Computed values

crystal	symmetry	system	method	remark	principal ¹¹B hyperfine value (smallest in size) [MHz]	principal ¹¹B hyperfine value (middle in size) [MHz]	principal ¹¹B hyperfine value (largest in size) [MHz]	core-polarization part of the isotropic ¹¹B hyperfine coupling [MHz]
BN	F-43m, #216	vanadium at the B position, charge +1, spin 1/2, about D2d symmetry, nucleus: B with 4 N at 1.55 to 1.57 Å, 4.44 Å from the atom with the most spin, mean of 8 alike	HSE06	in a test radical the isotropic part was over 25% off the all-electron value	0.02	-0.05	0.82	0.00